Calculated properties

Formula, System, Functional, Remark, Result
self-trapped holes (a peroxide at charge +2) in amorphous In-Ga oxide (In:Ga = 1:5), "on atoms within a few Å of an O site at the top of the valence band, originally bonded to Ga at 1.77 Å, Ga at 1.78 Å", HISS, "a learned potential made the glass; not checked against measurements, and a related check on crystals missed; a single hole may be bound too weakly; one site in one model", transition level below conduction band (+2/+1) 2.16 eV; transition level below conduction band (+1/0) 2.81 eV; transition level above valence band (+2/+1) 1.97 eV; transition level above valence band (+1/0) 1.32 eV
interstitial H in amorphous In-Si-Zn oxide (In:Si:Zn = 3:1:2), 145-atom sample no. 4, HISS, a learned potential made the glass; not checked against measurements, "transition level below conduction band (+1/-1, between each charge's most stable site, counting only the hydride at -1) -0.34 eV; transition level below conduction band (+1/-1, between each charge's most stable site) -0.16 eV"
N_O defect in melt-quenched amorphous InGaZnO4 (quench rate: 270 K/ps), "at an O site originally bonded to Ga at 1.87 Å, Ga at 1.92 Å, In at 2.18 Å, Zn at 2.22 Å", HSE06, "a learned potential made the glass; not checked against measurements, and a related check on crystals missed; the RPA puts such levels lower in energy; one site in one model; may include the glass's own relaxation; includes a lasting rearrangement of the glass", transition level below conduction band (+1/-1) 0.75 eV
oxygen interstitial (O_i) in a-In-Ga-Zn-O with In:Ga:Zn = 1:2:1, "at a site where it rests at charge 0 as a peroxide ion, with O bonded to Ga at 1.93 Å, Zn at 1.99 Å, and O bonded to Ga at 1.84 Å", HISS, "a learned potential made the glass; not checked against measurements, and a related check on crystals missed; a single hole may be bound too weakly; one site in one model", transition level below conduction band (0/-1) 1.15 eV; transition level below conduction band (-1/-2) 2.00 eV; transition level above valence band (0/-1) 2.67 eV; transition level above valence band (-1/-2) 1.82 eV
substitutional nitrogen impurity (N_O) in an amorphous oxide of Ga and Zn in the atomic ratio 2:1, "at an O site originally bonded to Ga at 1.82 Å, Ga at 1.95 Å, Zn at 1.98 Å", HSE06, "a learned potential made the glass; not checked against measurements, and a related check on crystals missed; a single hole may be bound too weakly; one site in one model", transition level below conduction band (+1/0) 0.96 eV; transition level below conduction band (0/-1) 0.78 eV; transition level above valence band (+1/0) 2.20 eV; transition level above valence band (0/-1) 2.38 eV